formula & method & ideal work of separation [J/m^2] & shortest interatomic distance across the interface [Å] & dipole-induced potential shift at the interface [eV] \\
\hline
P2/c ZnWO4(010) on Pnma Ca2Ge(100) & r2SCAN+rVV10 & 1.21 & 2.27 & 1.45 \\